{"formula": "monoclinic hafnium dioxide", "case": "Fe dopant on a Hf site (Fe_Hf), net magnetization 5 μB (q = +1), 4 μB (q = 0)", "xc": "HISS", "remark": "the spin is unsure; a lower electronic state was found; the host also self-traps holes; such values missed their lab check", "Franck-Condon photoionization energy for hole release from charge +1 [eV]": 2.66}